Computed values

formula  symmetry  system  method  result
MgLaNi2P2  P-3m1  (11-20) surface, 5.9 Å film  LDA  density of states N(E) averaged over approximately E_F ± 0.2 eV 0.546 states/eV per atom
tetragonal Co2La3Si2N3  I4/mmm, no. 139  -  PBEsol  min. optical phonon freq. at Γ (imag. as negative) 87.21 cm⁻¹